a mean-field microkinetic model on optB88-vdW//rev-vdW-DF2 (worse than guessing on published processes) gives thermal ALD of Ru on Ru(10-11) from Ru(tmm)(CO)3, then HCOOH (doses: 10 Pa for 2 s then 100 Pa for 10 s, with 5 s purges, tmm: trimethylenemethane) (remark: this model missed its lab check; the model has no sink for the precursor's carbon, so any that stays limits growth; no growth of Ru, with solid C favoured; that may be false, as this functional puts deposition too far uphill) a net Ru growth per cycle (100 °C) of 0.00 atoms/nm² and a net Ru growth per cycle (200 °C) of 0.00 atoms/nm².